AlCu3 (Pmmn), Cu self-interstitial, two copper atoms sharing one Cu site, aligned roughly along ⟨10-1⟩, axes chosen so that a < b
functional: r²SCAN
ΔV_rel, 128-site supercell: 21.6 Å³
net atomic charge of interstitial Cu from Bader analysis: -0.71 e

6-atom platinum cluster on the bare (001) face of β-Mo2N, lowest-energy isomer identified, without surface reaction
functional: GGA-PBEsol
remark: the same calculation in r2SCAN+rVV10 missed its lab check
binding energy per atom relative to isolated adatoms (positive = bound): -0.05 eV
E_detach (one atom to an isolated adatom): -0.26 eV
energy per atom relative to the bulk metal: 0.04 eV

polar orthorhombic (Pca21) HfO2 with Gd on 3.12% of the cation sites and Nb on 3.12% of the cation sites, stress-free, one quasi-random Hf30GdNbO64 cell, uniform polarization reversal with the polar and spacer layers swapping roles
functional: r²SCAN+rVV10
mean anion travel with respect to the cation sublattice: 0.574 Å
average effective charge carried by an anion during switching: -1.95 e

Nb grown pseudomorphically on Ag(100)
functional: GGA-PBEsol
remark: the same calculation in r2SCAN+rVV10 missed its lab check on wetting
wetting energy per atom for monolayer 1 (relative to unstrained bulk metal, negative if wetting is favorable): 1.32 eV
per-atom energy of added monolayer 2 with the unstrained bulk metal as zero: -0.27 eV
per-atom energy of added monolayer 3 with the unstrained bulk metal as zero: 0.29 eV
Δγ = (E_ML/sub − E_sub − N E_bulk)/A: 2.58 J/m2
energy per atom to bury the first monolayer beneath the top substrate layer: -0.73 eV

perovskite-type SrSnO3, coherent (110) layer, biaxial misfit strain u_m = +2%, Pnma phase
functional: r²SCAN+rVV10
remark: not checked against measurements
Sn effective coordination number: 6
maximum tin offset with respect to its site in the ideal structure: 0.00 Å
maximum oxygen offset with respect to its site in the ideal structure: 0.42 Å

bare α-Al2O3(0001), Si atom (in SiH3; bonded to 3 H, and to O of the surface) of reacted SiH3Cl (split into SiH3 (on O) and Cl (on Al)), coverage 0.73 per nm²
functional: r²SCAN+rVV10
remark: other products may be lower
length of the shortest silicon–hydrogen bond: 1.47 Å
max. Si-H bond distance: 1.50 Å
distance from adsorbate Si to the bonded surface O atom: 1.69 Å
vertical distance above the highest heavy atom of the adsorbate-free surface: 1.7 Å

ionizing electron–B(NH3) collision yielding NH3⁺ + B + 2e in the gas phase
functional: PBE0-D3(BJ)//ωB97X-D3(BJ)
remark: not checked against measurements; the neutral has a lower form
thermochemical onset at 0 K: 10.76 eV

boron carbide (B4C) (Cm), P in an interstitial position
functional: HSE06
remark: a lower state may be missing; this method missed its lab check on levels
zero-phonon line for hole capture in charge state -1: 1.93 eV
reorganization energy for hole capture by the q = -1 defect: 0.21 eV
mean phonon energy E_ph for capture of a hole by the -1 charge state: 104 meV
lower-bound Huang-Rhys factor for capture of a hole by the defect with charge -1: 2.1
classical energy barrier for hole capture by multiphonon emission at charge -1: 3.43 eV
luminescence band maximum for radiative capture of a hole by the defect with charge -1: 1.71 eV

4H-SiC (P63mc), Mg on C's site, on the 2a site with 4 Si neighbours at a mean 1.89 Å
functional: HSE06
nearest-neighbour Mg–C distance, charge state +4: 2.12 Å
magnitude of the Mg displacement from its lattice site for defect charge +4: 1.05 Å
nearest-neighbour Mg–C distance, charge state +3: 2.15 Å
magnitude of the Mg displacement from its lattice site for defect charge +3: 1.00 Å
nearest-neighbour Mg–Si distance, charge state +2: 2.28 Å
magnitude of the Mg displacement from its lattice site for defect charge +2: 0.75 Å

NH2O⁻ attack on cluster-modeled low-k organosilicate (Si(OSiH3)3-CH3) in water with Si-C bond rupture, 3 added explicit waters, c(etchant) = 1 mol/L, along the associative path
functional: r²SCAN-D4/SMD//B3LYP-D4
remark: this method missed its lab check
Gibbs free energy of association of the separated reactants into the reactant complex at 25 °C: 30.9 kJ/mol
free energy of the Si–O bond-forming transition state TS1 relative to the isolated reactants at 25 °C: 59.3 kJ/mol
Gibbs energy change from the separated reactants to the first intermediate (adduct) at 25 °C: 32.8 kJ/mol
Gibbs energy of the Si–O bond-forming transition state (TS2) at 25 °C measured from the reactants at infinite separation: 71.7 kJ/mol
Gibbs free energy of the second intermediate (adduct) relative to the separated reactants at 25 °C: 61.7 kJ/mol
Gibbs energy of the third transition state relative to the separated reactants (Si-C breaks and H transfer, 25 °C): 114.0 kJ/mol

otherwise H-passivated Si(001)-2×1 surface with rebonded SB steps, reaction C2H4(g) → C2H4* (addition to dangling bonds; one C atom bonds to each site) at two neighbouring rebonded atoms at a step's foot (bare Si and bare Si), 4.73 nm² surface cell
functional: RPBE//r²SCAN+rVV10
remark: not checked against measurements
reaction energy with the separated reactants as the zero of energy, to the product: -2.08 eV

gaseous Fe(C2H4)(CO)4, name: tetracarbonyl(ethylene)iron
functional: ωB97M-V//ωB97X-D3(BJ)
Fe(3d) character of the attached electron's orbital after anion fragmentation: 50 %
C(2p) character of the attached electron's orbital after anion fragmentation: 26 %
O(2p) character of the attached electron's orbital after anion fragmentation: 17 %
⟨r²⟩^(1/2) of the extra electron's orbital in the dissociated anion: 1.7 Å

the gas-phase dissociative ionization e⁻ + CrBr2 → CrBr⁺ + Br + 2 e⁻
functional: PBE0-D3(BJ)//ωB97X-D3(BJ)
remark: not checked against measurements
thermochemical onset at 0 K: 11.42 eV

a-InGaZnO (In:Ga:Zn = 4:2:3), In atom (bonded to 6 O at 2.05 to 2.51 Å), quenched sample no. 2, free of defects
functional: HSE06 on r²SCAN geometries
remark: such values missed their lab check, which had only other elements; a learned potential made the glass
¹¹⁵In C_Q: 339 MHz

substitutional F at the Ti site 2.8 Å below the Si/Ti-terminated C54-TiSi2(131) surface, lattice parameters a < b < c, F moves off the lattice site on relaxation
functional: rev-vdW-DF2
remark: this method missed its lab check on pure metals; a host atom moved far off its site; reference state: a host atom moved far off its site
ΔE_seg (this site minus the equivalent site at 4.6 Å depth): -0.40 eV

vacancy-compensated B-doped Pca2₁ Hf0.5Zr0.5O2, B on 6.25% of cation sites and vacancies on 1.56% of O sites, cell and ions relaxed to zero stress, single Hf15Zr15B2O63 SQS cell, single-domain state, 1 along the long axis, 3 along P measured from the fluorite phase
functional: GGA-PBEsol
remark: not checked against measurements
clamped-film piezoelectric coefficient d33,f along c: -3.31 pm/V

Zn-Si co-doped wurtzite Al0.67Sc0.33N with 8.33% Zn and 8.33% Si on the cation sites, relaxed lattice parameters and positions (zero stress), one Al24Sc16Si4Zn4N48 SQS, no configurational averaging
functional: r²SCAN+rVV10
Q_Bader(Al), mean: 2.49 e
Q_Bader(Sc), mean: 1.88 e
Q_Bader(Si), mean: 3.13 e
Q_Bader(Zn), mean: 1.09 e
Q_Bader(N), mean: -2.22 e

the reaction C2H4* → CH2CH* + H* on Al/Sc-terminated Al3Sc(111) precovered with 13.8 N per nm², 1.16 nm² cell
functional: harmonic transition-state theory on rev-vdW-DF2
remark: this method missed its lab check on clean surfaces' barriers; the layer has a lower arrangement that the search missed; the barrier may be too high, as the path starts above the reactants' lowest state; the surface itself rearranges; counts from the reactant's rearranged layer; the top may be too high, as its layer is in a higher form than the reactant's; the layer is metastable
log10(s_r) at 300 °C, with s_r the reactive sticking coefficient without blocking by the layer: -7.7

gallium nitride (GaN) (P6_3mc), Ga-site Sn at an a-type TED, Burgers vector 1/3⟨11-20⟩, line along [0001], glide plane (1-100), core structure: 5/7 ring, one defect per 10.4 Å of line
functional: r²SCAN
d_min(Sn–X) in bulk, X = any neighboring atom, charge state +1: 2.04 Å
Löwdin charge of Sn in the bulk, charge state +1: 1.46 e

a-InGaZnO (In:Ga:Zn = 1:3:2), In atom (with a share of the trapped electrons; neighbours O at 2.08, 2.19 and 2.37 Å; nearest metal Ga at 2.71 Å; 2.96 Å from the defect) at an O vacancy holding one H (charge -1; as H on metal; the missing O was bonded to 1 In and 2 Ga; nearest metals Ga at 1.8 Å, Ga at 2.0 Å, Ga at 2.8 Å, In at 3.0 Å and Zn at 3.3 Å)
functional: r²SCAN
remark: not checked against measurements; a learned potential made the glass; metals trap two of the electrons, and in HSE06 such forms are almost never as stable as charge +1; includes a lasting rearrangement of the glass; without the cell's charged background, about 0.2 eV higher per unit of positive charge; with the core hole its sign may differ
initial-state In 1s binding energy relative to the average for indium in the defect-free film: 0.29 eV
initial-state chemical shift of the In 1s XPS binding energy from the same atom's defect-free value: -0.14 eV

MeCHO adsorbed on hydroxylated monoclinic ZrO2(-111), with 4.5 bridging OH per nm², molecular adsorption, coverage 0.75 nm⁻²
functional: r²SCAN+rVV10
remark: a bond of the surface opens
net QTAIM charge of the adsorbate: -0.13 e
vacuum level shift ΔE_vac due to adsorption: -0.18 eV

gas-phase ion-pair formation e⁻ + IrCp(CO)2 → IrCp(CO)⁻ + CO⁺ + e⁻
functional: ωB97M-V//ωB97X-D3(BJ)
remark: not checked against measurements
thermochemical onset at 0 K: 15.50 eV

hydroxylated monoclinic HfO2(-111) surface (2.3 terminal OH/nm², 2.3 bridging OH/nm²), surface Hf atom (bonded to 6 O and H; 1.6 Å below the adsorbate-free surface's top heavy atom; one of 2 alike) beside intact adsorbed SiH3(NiPr2), coverage 0.76 × 10¹⁴ cm⁻²
functional: r²SCAN+rVV10
length of the shortest hafnium–oxygen bond: 2.00 Å
max. Hf-O bond distance: 2.29 Å
length of the Hf–H bond: 2.06 Å

ionizing collision of an electron with a free SnH2(OH2) molecule producing SnH(OH2) + H⁺ + 2e
functional: r²SCAN-D4//ωB97X-D3(BJ)
remark: not checked against measurements
thermochemical onset at 0 K: 16.29 eV